First-principles data

PtPbBiO6 (space group P312) (+2.4% biaxial strain in the (0001) plane) was studied in HSE06, where its density of states N(E) averaged over approximately E_F ± 0.2 eV equals 0.279 states/eV per atom, its energy relative to the unstrained structure equals 12.13 meV/atom and its mean in-plane stress (negative in compression) equals 5.913 GPa.

Within HSE06, Co2ZnGe2 (space group P-3m1) is found to have a density of states N(E) averaged over approximately E_F ± 0.2 eV of 0.395 states/eV per atom.

Within HSE06, Y3PdHg2 (space group P-3m1) is found to have a density of states N(E) averaged over approximately E_F ± 0.2 eV of 0.426 states/eV per atom, a G_Hill of 33.93 GPa, an E_VRH of 88.68 GPa, a C11 of 121.5 GPa, a C12 of 58.28 GPa and a C13 of 48.59 GPa.

Within LDA, Pb3SnO (space group Pm-3m) is found to have a density of states N(E) averaged over approximately E_F ± 0.2 eV of 0.254 states/eV per atom, a G_Hill of 22.91 GPa, an E_VRH of 61.76 GPa, a C11 of 120.7 GPa, a C12 of 41.05 GPa and a C44 of 15.56 GPa.

YNi3Zn2 (space group Cmmm) was studied in r2SCAN, where its density of states N(E) averaged over approximately E_F ± 0.2 eV equals 0.645 states/eV per atom, its directionally averaged bare plasma frequency equals 4.380 eV and its product of resistivity and electron mean free path, averaged over directions equals 10.75 10⁻¹⁶ Ω m².

Si3C2Ge (space group I-4m2) (+3% biaxial strain in the (100) plane, other dimensions held) was studied in GFN1-xTB (tight binding), where its density of states N(E) averaged over approximately E_F ± 0.2 eV equals 0.080 states/eV per atom.

Within PBEsol+SOC, Rh5Cu (space group P4/mmm) is found to have a density of states N(E) averaged over approximately E_F ± 0.2 eV of 1.339 states/eV per atom.

Within LAK, Ti2Ru3Ni (space group R-3m) is found to have a density of states N(E) averaged over approximately E_F ± 0.2 eV of 1.127 states/eV per atom.

Within AM05, BaPtCuZn (space group R3m) is found to have a density of states N(E) averaged over approximately E_F ± 0.2 eV of 0.427 states/eV per atom.

InBi (space group P4/nmm) (+2.25% shear strain between [100] and [001]) was studied in WC (remark: doubtful), where its density of states N(E) averaged over approximately E_F ± 0.2 eV equals 0.277 states/eV per atom.

Within PBEsol, Ti3Ru3BP2 (space group P-62m) is found to have a density of states N(E) averaged over approximately E_F ± 0.2 eV of 0.726 states/eV per atom, a G_Hill of 122.1 GPa, an E_VRH of 313.7 GPa, a C11 of 430.7 GPa, a C12 of 167.5 GPa and a C13 of 179.7 GPa.

Within HSE06, NbAgAu (space group P63/mmc) is found to have a density of states N(E) averaged over approximately E_F ± 0.2 eV of 0.310 states/eV per atom, a G_Hill of 70.52 GPa, an E_VRH of 185.7 GPa, a C11 of 289.7 GPa, a C12 of 130.8 GPa and a C13 of 69.84 GPa.